Calculated properties

transition-state theory on optB88-vdW//r2SCAN+rVV10 gives the reaction [C2H3O2]* + MoOCl4 → Cl* + [C2H3O2]MoOCl3 at a full inhibitor layer of acetic acid (bound by AcOH + OH* → C2H3O2* + H2O; 3.4 per nm²) on amorphous SiO2 film surface with an areal OH density of 4.1/nm² (1.45 nm² periodic slab, gas held at 10 Pa) (remark: not checked against measurements; an unconfirmed saddle; one patch of a glass that a learned potential made; the slab has a lower form; with estimated vibrations) a log10 of the net turnover frequency in s⁻¹ at 250 °C, neglecting competing reactions of -6.3, a log10 of the net turnover frequency in s⁻¹ at 400 °C, neglecting competing reactions of -5.2 and a log10 of the net turnover frequency in s⁻¹ at 550 °C, neglecting competing reactions of -4.4.